Simulation summary

| compound | symmetry | method | remark | average electron effective mass [m₀] |
|---|---|---|---|---|
| K<sub>9</sub>Te<sub>3</sub>H<sub>2</sub>F | P-3m1 | DFT-PBEsol | - | 0.46 |
| In<sub>4</sub>Te<sub>2</sub>SeS | Pm | vdW-DF | doubtful: the gap is so narrow that the bands may be inverted | 0.08 |